Calculated properties

Within r2SCAN meta-GGA, Cu1 Pr1 S2 [P21/c] (remark: 4f moments left out) is found to have a net magnetic moment μ of 0.0 μB/atom.

Within GGA-PBE, C15 HoIr2 is found to have a ρ of 16.91 g/cc, an energy above the convex hull of competing phases of -140 meV/atom and a density of states at the Fermi energy of 0.56 per eV per atom.

Be3 Gd1 Ni2 [P6/mmm] was studied in r2SCAN meta-GGA, where its formation energy from the elements equals -0.3 eV atom⁻¹.

elpasolite Cs2NaGdCl6 was studied in r2SCAN meta-GGA, where its calculated smallest direct gap equals 4.37 eV.